Computed values

Compound & Space group & System & Method & Result \\
\hline
wurtzite aluminum nitride & - & S$_{\mathrm{N}}$-Ti$_{\mathrm{Al}}$, +1 charge state, S = 1/2, symmetry close to Cs & DD-PBE0 on HSE06 geometries & total spin population on the Al atoms 0.06 electrons; total spin population on the N atoms 0.08 electrons; total spin population on the S atoms 0.02 electrons; total spin population on the Ti atoms 0.83 electrons \\
α-Al2O3 & R-3c & Ga on Al's site next to La on Al's site, charge +1, spin 1/2, about C1 symmetry & DD-PBE0 on HSE06 geometries & total spin population on the Al atoms -0.01 electrons; total spin population on the Ga atoms -0.01 electrons; total spin population on the La atoms 0.02 electrons; total spin population on the O atoms 1.00 electrons \\